DFT results

r²SCAN predicts that La2HfRh4As3 [P-4m2] has an Im ε_inter at ħω = 0.5 eV of 37, an Im ε_inter at ħω = 0.75 eV of 25, an Im ε_inter at ħω = 1 eV of 23, an Im ε_inter at ħω = 1.25 eV of 19, an Im ε_inter at ħω = 1.5 eV of 18 and an Im ε_inter at ħω = 2 eV of 17.

r2SCAN+rVV10 gives C12H26Cl2N2O4Pd [P-1] a hole effective mass at 12° from the normal to the ac plane of 22 m₀ and an effective mass of holes in a direction inclined at 18° to [10−1] of 41 m₀.

r²SCAN gives PtIr2Fe [I-4m2] a formation energy of -0.11 eV atom⁻¹.

r²SCAN gives GaNi2Sc6 [Immm] a mean atoms-in-molecules (AIM) charge on Sc of 1.13 e, a mean atoms-in-molecules (AIM) charge on Ni of -2.17 e and a mean atoms-in-molecules (AIM) charge on Ga of -2.42 e.